Crystal; Symmetry; Theory; Energy of formation [eV per atom]
SnAsPS; Pmn21; r2SCAN+rVV10; -0.21